DFT results

At the r2SCAN+rVV10 level, a surface N atom (bonded to 2 H and Si, and to Si of the adsorbate; donating an H bond to N; 0.1 Å above the adsorbate-free surface's top heavy atom) beside intact adsorbed Si2Cl6 on amorphous Si3N4 slab terminated by NH2 (4.3 nm⁻²) and NH (4.3 nm⁻²) (coverage = 0.86/nm2) (remark: one small patch, and a learned potential made the glass; the surface is metastable, as it has a lower form) shows a N-H bond length (min) of 1.02 Å, a length of the longest nitrogen–hydrogen bond of 1.04 Å, a N-Si bond distance of 1.84 Å, a length of the N-Si bond to the adsorbed species of 1.87 Å and a H···acceptor distance of the hydrogen bond donated to N of 2.13 Å.